First-principles data

GeC2O6 (space group C2, no. 5); RPBE; calculated smallest direct gap 4.667 eV